Q: What does PET-OMat-S (machine-learned potential) give for the (110) face of As2 Ga2 Sc1 Ta1 (space group F222, orthorhombic) (4.4 Å film)?
A: The specific surface energy is 0.66 J m⁻².